intermetallic Cu5ZnAl2 in Cmmm, orthorhombic; DFT (r2SCAN); E_f -0.19 eV/atom
ordered Ta0.25Nb0.75N in Cmm2, orthorhombic; DFT (r2SCAN); E_f -1.34 eV/atom
HfNbTiN3 (hafnium niobium titanium nitride) in P312, trigonal; DFT-LDA (remark: doubtful: it includes the strain energy of another functional's geometry); E_f -1.89 eV/atom
CoNiGe2Si2 in R-3m; DFT-LDA (remark: doubtful: it includes the strain energy of another functional's geometry); E_f -0.35 eV/atom
intermetallic AgCu in P4/nmm, tetragonal; MS0 (remark: doubtful: it relaxed to a cell whose proportions differ from the given one's by over 8%); E_f 0.07 eV/atom
Ti3P (titanium phosphide) in Pm-3n, cubic; hybrid DFT (HSE06); E_f -0.58 eV/atom
BaLaTe2 (barium lanthanum telluride) in R-3m, rhombohedral; DFT-LDA; E_f -1.69 eV/atom
cubic perovskite LaAlO3; DFT-LDA; E_f -3.66 eV/atom [lab value: La2Al2O6 (R-3c): formation enthalpy = -3588 kJ/mol (298 K)]
intermetallic NaLiAgBi in F-43m, cubic; DFT-LDA; E_f -0.33 eV/atom
V2CuC in R-3m; hybrid DFT (HSE06) (remark: doubtful: it includes the strain energy of another functional's geometry); E_f -0.30 eV/atom
LaGe (lanthanum germanide) in Pnma, orthorhombic; DFT (r2SCAN); E_f -0.93 eV/atom
K5AuO2Se in P4/mmm, tetragonal; DFT (PBEsol); E_f -1.08 eV/atom
Ba4O3 (barium oxide) in P-43m, cubic; vdW-DF-C09; E_f -2.33 eV/atom
BaCa2Si6 in R-3; LAK (remark: doubtful: it includes the strain energy of another functional's geometry); E_f -0.29 eV/atom
ZnC2N2S2 in C2/m, monoclinic; r2SCAN+rVV10; E_f -0.02 eV/atom
intermetallic HfTaMo4 in Cmmm, orthorhombic; DFT (PBEsol); E_f -0.14 eV/atom
MgAs2 (magnesium arsenide) in Pna2_1, orthorhombic; optPBE-vdW; E_f -0.32 eV/atom
SnHf3O8 (tin hafnium oxide) in Immm, orthorhombic; DFT-LDA (remark: doubtful: it includes the strain energy of another functional's geometry); E_f -3.35 eV/atom
LuInNb2O8 in Cm; DFT (r2SCAN); E_f -2.90 eV/atom
Ag4SrSb2 (silver strontium antimonide) in R-3m, rhombohedral; r2SCAN+SOC; E_f -0.36 eV/atom
Ag2Sb (silver antimonide) in Fm-3m, cubic; RPA@r2SCAN; E_f 0.17 eV/atom
Mg2GaAl2 in P2/m; vdW-DF-cx (remark: doubtful: it includes the strain energy of another functional's geometry); E_f -0.03 eV/atom
ordered Al1.5Ga0.5SSe2 in Cm, monoclinic; vdW-DF3-opt2 (remark: doubtful: it includes the strain energy of another functional's geometry); E_f -0.85 eV/atom
Na2SrSiO4 in I-42m; MACE-MPA-0 (machine-learned potential); E_f -2.57 eV/atom